DFT results

| Formula | Case | Functional | Remark | Result |
|---|---|---|---|---|
| amorphous In-Ga-Zn oxide (In:Ga:Zn = 4:1:1) | In atom (neighbours O at 2.07, 2.08, 2.16, 2.18, 2.51 and 2.60 Å; nearest metal Zn at 3.01 Å; 6.13 Å from the defect) at an O vacancy holding one H (charge 0; as H on metal; the missing O was bonded to 3 In; nearest metals In at 1.9 Å, In at 2.3 Å, In at 2.8 Å, In at 3.1 Å and Ga at 3.1 Å) | r²SCAN | a learned potential made the glass; the structure isn't a minimum in HSE06; this form is never the stable one in HSE06 | s contribution to the local spin moment in the PAW sphere 0.003 electrons; p-electron spin moment of the atom within its PAW sphere 0.001 electrons; d-orbital spin population in the atom's PAW sphere 0.000 electrons |
| amorphous oxide with a metal composition of In:Ga:Zn = 2:3:1 | Ga atom (neighbours O at 1.82, 1.84, 1.88 and 2.00 Å; nearest metal Ga at 3.01 Å; 4.82 Å from the defect) at an O vacancy (charge +1; the missing O was bonded to 1 In and 2 Ga; nearest metals Ga at 1.8 Å, In at 2.0 Å, Ga at 2.2 Å, Zn at 3.0 Å and In at 3.2 Å) | LAK on r2SCAN geometries | a learned potential made the glass; this form is never the stable one in HSE06 | s contribution to the local spin moment in the PAW sphere 0.003 electrons; p-electron spin moment of the atom within its PAW sphere 0.003 electrons; d-orbital spin population in the atom's PAW sphere 0.001 electrons |
| amorphous oxide of Ga and Zn in the atomic ratio 1:2 | O atom (neighbours Ga at 1.83 Å (which has 3 O), Ga at 1.88 Å (5 O), Zn at 2.01 Å (4 O); 2.88 Å from the defect) at an O vacancy holding one H (charge 0; as H on metal; the missing O was bonded to 3 Ga; nearest metals Ga at 1.7 Å, Ga at 1.9 Å, Ga at 2.3 Å, Zn at 3.4 Å and Zn at 3.7 Å) | r²SCAN | a learned potential made the glass; it may ionize in a larger cell; this form is never the stable one in HSE06 | s contribution to the local spin moment in the PAW sphere 0.010 electrons; p-electron spin moment of the atom within its PAW sphere 0.035 electrons |
| amorphous oxide of In and Zn in the atomic ratio 2:1 | In atom (neighbours O at 2.14, 2.14, 2.21, 2.23, 2.26 and 2.29 Å; nearest metal Zn at 3.02 Å; 4.92 Å from the defect) at an O vacancy with one H 3.3 Å away (charge 0; as H on metal; the missing O was bonded to 1 In and 2 Zn; the metals nearest to the vacant site are In at 2.0 Å, In at 2.0 Å, In at 2.6 Å, In at 2.7 Å and In at 3.8 Å) | r²SCAN | a learned potential made the glass; it may ionize in a larger cell; this form is never the stable one in HSE06 | s contribution to the local spin moment in the PAW sphere 0.003 electrons; p-electron spin moment of the atom within its PAW sphere 0.002 electrons; d-orbital spin population in the atom's PAW sphere 0.001 electrons |
| amorphous oxide of In and Ga in the atomic ratio 1:1 | In atom (neighbours O at 2.09, 2.10, 2.14, 2.21 and 2.30 Å; nearest metal Ga at 3.13 Å; 2.06 Å from the defect) at an O vacancy (charge +1; the missing O was bonded to 1 In and 2 Ga; nearest metals Ga at 1.6 Å, In at 2.1 Å, Ga at 2.8 Å, In at 3.4 Å and Ga at 3.5 Å) | LAK on r2SCAN geometries | a learned potential made the glass | s contribution to the local spin moment in the PAW sphere 0.027 electrons; p-electron spin moment of the atom within its PAW sphere 0.029 electrons; d-orbital spin population in the atom's PAW sphere 0.013 electrons |
| amorphous oxide of Ga and Zn in the atomic ratio 5:1 | Zn atom (neighbours O at 1.90, 1.93, 1.95 and 2.36 Å; H at 1.74 Å; nearest metal Ga at 2.96 Å; 1.74 Å from the defect) at an O vacancy holding two H (charge +1; as two H on metals; the missing O was bonded to 2 Ga and 1 Zn; nearest metals Ga at 1.8 Å, Ga at 2.2 Å, Zn at 2.3 Å, Ga at 2.9 Å and Ga at 3.2 Å) | HSE06 on r2SCAN geometries | a learned potential made the glass; the structure isn't a minimum in HSE06; this form is never the stable one in HSE06 | s contribution to the local spin moment in the PAW sphere -0.006 electrons; p-electron spin moment of the atom within its PAW sphere 0.028 electrons; d-orbital spin population in the atom's PAW sphere 0.060 electrons |
| amorphous oxide with a metal composition of In:Ga:Zn = 1:3:6 | Zn atom (neighbours O at 1.90, 2.02 and 2.27 Å; H at 1.62 Å; nearest metal Ga at 2.82 Å; 1.62 Å from the defect) at an O vacancy with one H 2.4 Å away (charge 0; as H on metal; the missing O was bonded to 1 Ga and 2 Zn; the metals nearest to the vacant site are Zn at 1.6 Å, Ga at 1.8 Å, Ga at 2.7 Å, Zn at 2.9 Å and Zn at 3.4 Å) | r²SCAN | a learned potential made the glass; this form is never the stable one in HSE06 | s contribution to the local spin moment in the PAW sphere 0.004 electrons; p-electron spin moment of the atom within its PAW sphere 0.004 electrons; d-orbital spin population in the atom's PAW sphere 0.002 electrons |
| amorphous oxide of Ga and Zn in the atomic ratio 2:1 | Ga atom (neighbours O at 1.83, 1.85 and 1.93 Å; nearest metal Zn at 2.96 Å; 1.9 Å from the defect) with the most spin in its sphere at an O vacancy holding one H (charge 0; as H on metal; the missing O was bonded to 2 Ga and 1 Zn; nearest metals Ga at 1.7 Å, Ga at 1.9 Å, Zn at 2.0 Å, Zn at 3.1 Å and Ga at 3.3 Å) | r²SCAN | a learned potential made the glass; it may ionize in a larger cell; this form is never the stable one in HSE06 | s contribution to the local spin moment in the PAW sphere 0.150 electrons; p-electron spin moment of the atom within its PAW sphere 0.125 electrons; d-orbital spin population in the atom's PAW sphere 0.005 electrons |
| amorphous oxide with a metal composition of In:Ga:Zn = 1:4:1 | O atom (neighbours Ga at 1.86 Å (which has 3 O), Zn at 2.00 Å (4 O), Zn at 2.05 Å (5 O), In at 2.13 Å (5 O); 3.58 Å from the defect) at an O vacancy holding one H (charge 0; as H on metal; the missing O was bonded to 1 In and 2 Ga; nearest metals Ga at 1.7 Å, Ga at 1.9 Å, In at 2.4 Å, Ga at 3.4 Å and Zn at 3.5 Å) | LAK on r2SCAN geometries | a learned potential made the glass; it may ionize in a larger cell; this form is never the stable one in HSE06 | s contribution to the local spin moment in the PAW sphere 0.008 electrons; p-electron spin moment of the atom within its PAW sphere 0.048 electrons |
| amorphous-phase InGaZnO₄ | In atom (neighbours O at 2.07, 2.16, 2.18 and 2.31 Å; nearest metal Ga at 2.85 Å; 5.14 Å from the defect) with the most spin in its sphere at an O vacancy holding one H (charge 0; as H on metal; the missing O was bonded to 1 In, 1 Ga and 2 Zn; nearest metals Zn at 2.0 Å, Zn at 2.0 Å, Ga at 2.5 Å, In at 2.6 Å and Ga at 3.3 Å) | HSE06 on r2SCAN geometries | a learned potential made the glass; this form is never the stable one in HSE06 | s contribution to the local spin moment in the PAW sphere 0.121 electrons; p-electron spin moment of the atom within its PAW sphere 0.075 electrons; d-orbital spin population in the atom's PAW sphere 0.011 electrons |
| amorphous In-Ga oxide (In:Ga = 1:2) | H atom (neighbours Ga at 1.63 Å (which has 4 O), In at 2.03 Å (4 O); nearest O at 2.55 and 2.55 Å) at an O vacancy holding one H (charge 0; as H on metal; the missing O was bonded to 1 In and 2 Ga; nearest metals Ga at 1.8 Å, In at 2.2 Å, Ga at 2.3 Å, Ga at 3.3 Å and Ga at 3.7 Å) | LAK on r2SCAN geometries | a learned potential made the glass; this form is never the stable one in HSE06 | s contribution to the local spin moment in the PAW sphere 0.005 electrons |
| amorphous Ga2O3 | H atom (neighbours Ga at 1.67 Å (which has 3 O), Ga at 1.97 Å (4 O); nearest O at 2.50 and 2.51 Å) at an O vacancy holding one H (charge 0; as H on metal; the missing O was bonded to 3 Ga; nearest metals Ga at 1.5 Å, Ga at 1.7 Å, Ga at 2.7 Å, Ga at 2.8 Å and Ga at 3.4 Å) | HSE06 on r2SCAN geometries | a learned potential made the glass; this form is never the stable one in HSE06 | s contribution to the local spin moment in the PAW sphere 0.039 electrons |